DFT results

Ir2PtRhAl2 [P4mm] was studied in DFT-PBEsol (remark: doubtful), where its density of states within about 0.4 eV of the Fermi level equals 0.798 states/eV per atom.
Sc2ZrN2 [Immm] was studied in DFT-HSE06, where its density of states within about 0.4 eV of the Fermi level equals 0.383 states/eV per atom.
Ta2Nb4Mo5W [I4/mmm] was studied in r²SCAN+SOC, where its density of states within about 0.4 eV of the Fermi level equals 0.714 states/eV per atom and its energy of mixing from TaNb2Mo3 and TaNb2W3 in the P4/mmm structure equals -0.661 meV/atom.
VMo [Cmmm] was studied in DFT (LDA), where its density of states within about 0.4 eV of the Fermi level equals 0.923 states/eV per atom.
Ca2Co4B4ON [Cmmm] was studied in DFT-PBEsol, where its density of states within about 0.4 eV of the Fermi level equals 0.528 states/eV per atom, its shear modulus (Hill average) equals 96.89 GPa, its Young's modulus (Hill average) equals 250.0 GPa, its highest zone-centre vibration of the computed cell equals 1202 cm⁻¹, its energy of mixing from CaCo2B2N and CaCo2B2O in the I4/mmm structure equals -6.046 meV/atom and its Poisson's ratio (Hill average) equals 0.290.
Ti4MoWAl6 [C2/m] (+1.6% uniaxial strain along [010]) was studied in DFT-PBEsol, where its density of states within about 0.4 eV of the Fermi level equals 0.596 states/eV per atom, its energy relative to the unstrained cell equals 1.713 meV/atom and its uniaxial stress, positive in tension equals 2.606 GPa.
Pt3Ag2 [C2/m] was studied in vdW-DF3-opt2, where its density of states within about 0.4 eV of the Fermi level equals 0.820 states/eV per atom.
Within MS0, CrRh2Sn [I4/mmm] is found to have a density of states within about 0.4 eV of the Fermi level of 0.362 states/eV per atom and a largest spin moment on one atom of 2.939 μB.
Within DFT-HSE06, Ca4La2AlInO2 [I4/mmm] is found to have a density of states within about 0.4 eV of the Fermi level of 0.190 states/eV per atom, a shear modulus (Hill average) of 45.54 GPa, a Young's modulus (Hill average) of 109.1 GPa, a highest zone-centre vibration of the computed cell of 320.9 cm⁻¹, a Poisson's ratio (Hill average) of 0.198 and a longitudinal speed of sound in a polycrystal of 5.345 km/s.
TiAl3 [Fmmm] was studied in BEEF-vdW, where its density of states within about 0.4 eV of the Fermi level equals 0.474 states/eV per atom.
NiCu4 [I4/m] was studied in DFT-r2SCAN, where its density of states within about 0.4 eV of the Fermi level equals 0.505 states/eV per atom and its highest zone-centre vibration of the computed cell equals 268.0 cm⁻¹.
Within rev-vdW-DF2, InAl5N4P2 [P3m1] is found to have a density of states within about 0.4 eV of the Fermi level of 0.120 states/eV per atom.
Within DFT-PBEsol, Zr8ZnCdGa2 [P422] is found to have a density of states within about 0.4 eV of the Fermi level of 1.091 states/eV per atom, a shear modulus (Hill average) of 39.70 GPa, a Young's modulus (Hill average) of 106.3 GPa, a highest zone-centre vibration of the computed cell of 270.7 cm⁻¹, an energy of mixing from Zr4ZnGa and Zr4CdGa in the I422 structure of 0.061 meV/atom and a Poisson's ratio (Hill average) of 0.339.
Ir2Ni [P-3m1] was studied in DFT-HSE06, where its density of states within about 0.4 eV of the Fermi level equals 0.530 states/eV per atom, its spin polarisation near the Fermi level equals 14.72 % and its largest spin moment on one atom equals 1.255 μB.
Within DFT (LDA), Ta2NbRu6Pt3 [C2/m] (at 4 GPa) is found to have a density of states within about 0.4 eV of the Fermi level of 0.734 states/eV per atom.
Within DFT-PBEsol, NiAu3 [C2/m] is found to have a density of states within about 0.4 eV of the Fermi level of 0.860 states/eV per atom and a highest zone-centre vibration of the computed cell of 244.5 cm⁻¹.
Ba2CaMgN8 [C2] was studied in optB88-vdW, where its density of states within about 0.4 eV of the Fermi level equals 0.526 states/eV per atom.
MgInSc2Ni [Cmcm] was studied in r²SCAN+rVV10, where its density of states within about 0.4 eV of the Fermi level equals 0.490 states/eV per atom.
ordered WS1.5Se0.5 [Imm2] was studied in mBEEF, where its density of states within about 0.4 eV of the Fermi level equals 0.413 states/eV per atom.
Ba4GeP [P4/mmm] was studied in mBEEF, where its density of states within about 0.4 eV of the Fermi level equals 0.502 states/eV per atom.
AuF2 [Cmce] was studied in HSE06+D3(BJ), where its density of states within about 0.4 eV of the Fermi level equals 0.258 states/eV per atom.
Within DFT-PBEsol, InPbTe [C2/m] is found to have a density of states within about 0.4 eV of the Fermi level of 0.230 states/eV per atom.
Within WC, Y2Rh3Ge [R-3m] is found to have a density of states within about 0.4 eV of the Fermi level of 0.531 states/eV per atom.
Within rMS-RPBEl, Ti3NbW2Al2 [I4mm] is found to have a density of states within about 0.4 eV of the Fermi level of 0.598 states/eV per atom and an energy of mixing from Ti2WAl and Nb2WAl in the P4/mmm structure of -17.13 meV/atom.
Within DFT (LDA), Pt5Sn [P-1] is found to have a density of states within about 0.4 eV of the Fermi level of 0.810 states/eV per atom.
Hf3Ti3MoW2Cu3 [Imm2] was studied in DFT-HSE06, where its density of states within about 0.4 eV of the Fermi level equals 0.585 states/eV per atom and its energy of mixing from HfTiMoCu and HfTiWCu in the F-43m structure equals -1.438 meV/atom.
RuPd2NiGe2 [P-4m2] was studied in DFT-r2SCAN, where its density of states within about 0.4 eV of the Fermi level equals 0.773 states/eV per atom.
Within AM05, Sc2Pd2Zn [C2/m] is found to have a density of states within about 0.4 eV of the Fermi level of 0.718 states/eV per atom.
Within DFT-r2SCAN, NbTi5C6 [P-3m1] (+3% uniaxial strain along [0001], other dimensions held) is found to have a density of states within about 0.4 eV of the Fermi level of 0.210 states/eV per atom, an energy relative to the unstrained cell of 15.07 meV/atom and a uniaxial stress, positive in tension of 15.17 GPa.
Within DFT-HSE06, BaAuSnGe2 [I4mm] is found to have a density of states within about 0.4 eV of the Fermi level of 0.235 states/eV per atom and an energy of mixing from BaAuSn3 and BaAuGe3 in the I4mm structure of 17.08 meV/atom.
Within DFT (LDA), Ba3InO [Pm-3m] is found to have a density of states within about 0.4 eV of the Fermi level of 0.801 states/eV per atom.
BaCaMo4O8 [Amm2] was studied in v2-sregTM, where its density of states within about 0.4 eV of the Fermi level equals 0.318 states/eV per atom.